Calculations on the reaction RhO(chd)* → Rh(chd)* + O* on Rh(111) (chd: 1,3-cyclohexadiene) with harmonic transition-state theory on optB88-vdW//rev-vdW-DF2 (remark: the same calculation in rev-vdW-DF2 missed its lab check on barriers) yield a log10(k$_{1}$/s⁻¹), forward step, T = 200 °C of 11.6, a log10(k$_{1}$/s⁻¹), forward step, T = 300 °C of 11.8, a log10(k$_{1}$/s⁻¹), forward step, T = 400 °C of 11.9 and a log10 of the site-normalized backward rate constant in s⁻¹ at unit coverages, 300 °C of 10.2.
With r2SCAN+SOC, we obtain for D022 HfGa$_{3}$ (I4/mmm) (remark: not checked against measurements) a combined area of the spin-up and spin-down Fermi surfaces of 20.2 Å⁻², an average Fermi velocity of 9.41 ×10⁵ m/s and a N(E$_{F}$) of 0.236 states/(eV atom).
With r2SCAN-D4//ωB97X-D3(BJ), we obtain for dissociative electron capture by gaseous CF$_{2}$Br to give CFBr⁻ and atomic fluorine (remark: not checked against measurements) a 0 K thermochemical threshold energy of 2.78 eV.
Calculations on an O atom (bonded to 2 In and 2 Ga; 2.82 Å from the defect) at an O vacancy (charge 0; the missing O was bonded to 1 In and 2 Ga; nearest metals Ga at 1.6 Å, In at 1.6 Å, Ga at 2.7 Å, Ga at 3.0 Å and In at 3.2 Å) in amorphous In-Ga oxide (In:Ga = 1:1) with HSE06 on r2SCAN geometries (remark: such values missed their lab check; a learned potential made the glass) yield a ¹⁷O quadrupolar coupling constant C_Q of -2.46 MHz.
Calculations on an O atom (neighbours Ga at 2.02 Å (which has 6 O), In at 2.17 Å (6 O), In at 2.19 Å (6 O), In at 2.22 Å (6 O)) in a-In–Ga–Zn–O with cation ratio In:Ga:Zn = 3:1:2 (non-defective cell, melt-quench realization 3, spectrum broadened by 1 eV, photon energies calibrated using the experimental ZnO peak) with r2SCAN with half a core hole (remark: such values missed their lab check; a learned potential made the glass) yield an oxygen K-edge XAS onset (0.25 Mb cross-section threshold) of 531.75 eV, a center of gravity of the O K-edge absorption from 528 to 548 eV of 538.50 eV, an O K-edge XANES peak energy (peak 1 of 2) of 533.5 eV and a hν at the 2nd of 2 O K-edge absorption maxima of 538.4 eV.
Calculations on an interstitial chlorine atom ($\mathrm{Cl_{i}}$) in α-alumina with r²SCAN (remark: the guest may have taken a host atom's site) yield a Cl–Al nearest-neighbour bond length for charge +1 of 2.13 Å and a Cl–Al nearest-neighbour bond length for charge -1 of 2.16 Å.
Calculations on the hydrogen-vacancy pair ($\mathrm{H_{i}}$–$\mathrm{V_{B}}$) in h-boron nitride (at the measured lattice, charge -2, C1 symmetry, atom: the defect's H, with 1 N as neighbours) with r²SCAN (remark: the structure may be metastable in r2SCAN) yield an on-site force constant along the stiffest axis (all other atoms fixed) of 25.5 eV/Å², an on-site force constant along the intermediate principal axis (all other atoms fixed) of 5.93 eV/Å², an on-site force constant along the softest direction (all other atoms fixed) of 4.07 eV/Å² and a ΔZPE (H − D, harmonic approximation) of 87 meV.
Calculations on the reaction Hf* + 4 F* + 3 SiBr4(g) → Hf vacancy + HfFBr3(g) + 3 SiFBr3(g) at a top Hf atom (originally bonded to already come out onto the surface, 6.3 Å from its site, and has 6 F) on fluorinated m-HfO$_{2}$(-111) with 18.3 F/nm² (rebuilt surface structure, A$_{cell}$ = 1.31 nm²) with rev-vdW-DF2//r2SCAN+rVV10 (remark: r2SCAN+rVV10 missed its lab check on which materials etch; the surface has many rebuilt forms, and lower ones may exist; the surface is metastable, as it has a lower form) yield a net reaction energy per atom removed of 1.46 eV.
With GGA-PBEsol, we obtain for the band of the Si-H stretch of SiH bonded to three Si (one mode per cell) at the reacting site after the step Si2H5* → SiH* + SiH4(g) (at two bonded surface atoms (Si-Si2H5 and Si-H)) on otherwise H-covered Si(110) (1.3 nm² cell) (remark: not checked against measurements; the product may have lower forms; rough, from few k-points) a total in-plane IR intensity per cell (both components added) of 44 km/mol.
Calculations on the reaction Si-O + H2O → Si-OH + H-O of one molecule with one Si-O bond in amorphous Hf2Si2O5N2 (at one 1.64 Å bond picked for a low transition state, with the attacked Si bonded to 3 O and 1 N, and the leaving O to 1 Si and 2 Hf at angles of 90° and 138° to the bond) with PBE0-D3(BJ) on r2SCAN+rVV10 geometries (remark: the same calculation in r2SCAN+rVV10 missed its lab check on reaction energies; a learned potential made the glass; other bonds change too; the search is unsure in glasses with a metal; the attacked bond doesn't fully break) yield an energy change on reaction, starting from the free gas and the gas-free glass (negative when favoured) of -0.37 eV.
Calculations on the gas-phase dissociative ionization e⁻ + HfBr2 → HfBr + Br⁺ + 2 e⁻ with B2GP-PLYP-D3(BJ)//ωB97X-D3(BJ) (remark: not checked against measurements; includes a large, rough spin-orbit shift; spin-contaminated) yield a 0 K thermochemical threshold energy of 16.31 eV.
With r2SCAN+SOC, we obtain for NbNiSi (Pnma) (r2SCAN-relaxed structure, b < a < c) an average Fermi velocity of 2.50 ×10⁵ m/s.